DFT (LDA) predicts that CaRhFeAsP [C2] has a computed band gap of 0.00 eV. r²SCAN+rVV10 gives the (110) surface of LiI [Fm-3m] (4.2 Å film) a specific surface energy of 0.23 J/m².